Within r2SCAN meta-GGA, Ti₂Ir₄BeZn (R3̄m) is found to have a mean atomic volume of 13.5 Å3/atom.
Within r2SCAN meta-GGA, Ba6PbO8 (Fm-3m) is found to have a mean atomic volume of 21.3 Å3/atom.